Calculated properties

Calculations on Cu24PSe32Ta7 (P-43m) with HSEsol yield a calculated band gap including spin-orbit coupling of 2.05 eV, a ρ of 6.05 g/cm3 and an energy above the convex hull of competing phases of 18 meV atom⁻¹.